Calculated properties

According to TASK, LiNiO6I [P312, No. 149] has a mean electron effective mass of 2.62 m_e.
According to SOGGA11, Cd4SnSiO8 [P2/m] has a mean electron effective mass of 0.21 m_e.
At the MS2 level, AgInGeSe4 [I-4, No. 82] shows a mean electron effective mass of 0.16 m_e.
According to PBEsol, BaHfAs2O8 [P-3m1] has a mean electron effective mass of 0.47 m_e.
According to PBEsol, Cs4KCuO2S [P4/mmm, No. 123] has a mean electron effective mass of 0.50 m_e.
According to rVV10, C2I4O2Pt2 [C2/c, No. 15] (-2.25% equibiaxial strain in (001), other strain components zero) has a mean electron effective mass of 1.29 m_e.
According to r2SCAN, Ga2Sc3N5 [C2/m] (+3% biaxial strain in the (010) plane) (remark: doubtful) has a mean electron effective mass of 0.50 m_e.
At the HSE03 level, KLiWO4 [I-4] shows a mean electron effective mass of 0.74 m_e.
According to HSE06, LiTaRhTl [F-43m, No. 216] has a mean electron effective mass of 2.51 m_e.
According to HSE06+D3(BJ), CCl2F3I [Cmce, No. 64] (-2.4% [001] uniaxial strain) (remark: doubtful: the result may have an error that comes from the set-up or the analysis) has a mean electron effective mass of 1.60 m_e.
According to vdW-DF-cx, ZnTlN3O6 [R3, No. 146] (remark: doubtful) has a mean electron effective mass of 3.97 m_e.
At the rev-vdW-DF2 level, LiYO2 [P4/nmm] (on the lattice of LiBiO2) shows a mean electron effective mass of 0.61 m_e.